Computed values

crystal, symmetry, functional, cell volume per atom [Å³ per atom]
Sc4Sb3Se, No. 25, r²SCAN, 24.8